Ag2ZnBr2I2 (space group P1, no. 1) by GFN1-xTB (tight binding) => compression modulus 14 GPa
KLaZrSnO6 (space group I-4, no. 82), +1% biaxial strain in the (110) plane by r2SCAN meta-GGA => cell length a 5.732 Å, c 8.384 Å, crystallographic density Dx 5.836 g/cm^3, mean nearest-neighbour distance 2.184 Å, minimum distance from K to its nearest neighbors 2.766 Å, longest center-to-vertex distance in the K coordination polyhedron 3.556 Å
Sn4Zn4Te3Se5 (space group Cmm2, no. 35), Cmm2 order with 42% unlike pairs by r²SCAN+rVV10 => crystallographic density Dx 5.545 g/cm^3, mean nearest-neighbour distance 2.683 Å, cell length a 8.597 Å, lattice constant b 8.702 Å, c 12.12 Å
SnSb2Se2Te2 (space group I-4m2, no. 119) by DFT (PBEsol) => ΔEf -0.12 eV per atom